| Crystal | Symmetry | Case | Method | Remark | Result |
|---|---|---|---|---|---|
| NH/Pt(111) | - | 1.29 nm² cell | rev-vdW-DF2 | the surface itself rearranges | work function (9.3 per nm²) 3.17 eV; mean Bader charge per adsorbate (9.3 per nm²) -0.48 e; work function (11.7 per nm²) 3.14 eV; mean Bader charge per adsorbate (11.7 per nm²) -0.49 e |
| cubic AlIr | Pm-3m | isolated [100] nanowire with a diameter of 0.48 nm, made, 4 atoms per repeat, as Al2Ir2 | RPBE on rescaled r2SCAN geometries | this method missed its lab check on elements' work functions | work function 4.08 eV |
| Al3Sc | Pm-3m | free-standing 0.92 nm diameter [100] nanowire, 16 atoms per repeat, as Al12Sc4 | DFT-r2SCAN | this method missed its lab check on elements' work functions | work function 3.74 eV |
| atomic iodine adsorbed as a layer on Al-terminated Ni2Al3(10-11) | - | 1.21 nm² cell | rev-vdW-DF2 | - | work function (5.8 per nm²) 4.73 eV; mean Bader charge per adsorbate (5.8 per nm²) -0.67 e; work function (6.6 per nm²) 4.76 eV; mean Bader charge per adsorbate (6.6 per nm²) -0.67 e; work function (7.4 per nm²) 4.84 eV; mean Bader charge per adsorbate (7.4 per nm²) -0.65 e |
| Cu lattice-matched in-plane to an Ag(100) substrate | - | 2 monolayers | r2SCAN+rVV10 | - | work function 4.47 eV; shortest distance from the first layer to substrate Ag 2.69 Å; Bader charge per atom of the first layer 0.04 e; magnitude of the top layer's Hirshfeld spin moment per atom 0.00 μB; top layer's d-band centre relative to the Fermi level -2.25 eV |
| hexagonal WC | P-6m2 | isolated [10-10] nanowire with a diameter of 1.19 nm, made, 54 atoms per repeat, as W27C27 | PBEsol on rescaled r2SCAN geometries | this method missed its lab check on elements' work functions | work function 4.48 eV |
| an adlayer of (CH3)3CN on Si-terminated Mo3Si(110) | - | 1.35 nm² cell | rev-vdW-DF2 | the surface itself rearranges; a forced packing, past saturation; may be far too high, as forms that rebuild the surface were set aside | work function (5.9 per nm²) 3.16 eV; mean Bader charge per adsorbate (5.9 per nm²) -0.93 e |
| adlayer of atomic N on Al-terminated D023-ZrAl3(110) | - | 1.47 nm² cell | rev-vdW-DF2 | - | work function (0.7 per nm²) 4.22 eV; mean Bader charge per adsorbate (0.7 per nm²) -2.15 e; work function (2.0 per nm²) 4.17 eV; mean Bader charge per adsorbate (2.0 per nm²) -2.15 e |
| Ta | Im-3m | free-standing 1.33 nm diameter [110] nanowire, 36 atoms per repeat | RPBE on rescaled r2SCAN geometries | this method missed its lab check on elements' work functions | work function 3.66 eV |
| initially bare Cu(100), after adsorbing 15.8 O per nm² | - | 1.01 nm² cell | r2SCAN+rVV10 | a rebuilt layer, which a real surface needn't reach; r2SCAN+rVV10's magnetism here may be an artefact; this method missed its lab check on level shifts | work function 5.70 eV; change in work function from the unmodified surface 1.10 eV |
| cubic Ir | Fm-3m | substrate-free layer, 1.35 nm thick, parallel to the (100) plane, 7 atomic layers | DFT-r2SCAN | this method missed its lab check on elements' work functions | work function 5.65 eV |
| NH adlayer on the Si-terminated C49-TiSi2(021) surface (a < c < b) | - | 1.36 nm² cell | rev-vdW-DF2 | - | work function (5.9 per nm²) 3.68 eV; mean Bader charge per adsorbate (5.9 per nm²) -1.40 e; work function (7.4 per nm²) 3.36 eV; mean Bader charge per adsorbate (7.4 per nm²) -1.42 e |
| an adlayer of tmm on Ru(10-15) | - | 1.35 nm² cell, tmm: trimethylenemethane | rev-vdW-DF2 | - | work function (0.7 per nm²) 4.56 eV; mean Bader charge per adsorbate (0.7 per nm²) -0.42 e; work function (1.5 per nm²) 4.35 eV; mean Bader charge per adsorbate (1.5 per nm²) -0.41 e; work function (3.0 per nm²) 4.15 eV; mean Bader charge per adsorbate (3.0 per nm²) -0.47 e |
| tetragonal WSi2 | I4/mmm | substrate-free layer, 0.45 nm thick, parallel to the (110) plane, 2 atomic layers | RPBE on rescaled r2SCAN geometries | this method missed its lab check on elements' work functions | work function 4.28 eV |
| RuAl(110) slab, initially bare, with S surface coverage of 12.0 atoms per square nanometre | - | 1.00 nm² cell | RPBE//r2SCAN+rVV10 | a rebuilt layer, which a real surface needn't reach; r2SCAN+rVV10 missed its lab check on level shifts; r2SCAN+rVV10's magnetism here may be an artefact | work function 5.88 eV; change in work function from the unmodified surface 1.29 eV |
| hexagonal Co | P63/mmc | isolated [10-10] nanowire with a diameter of 0.56 nm, made, 10 atoms per repeat | r2SCAN on rescaled PBEsol geometries | this method missed its lab check on elements' work functions | work function 4.27 eV |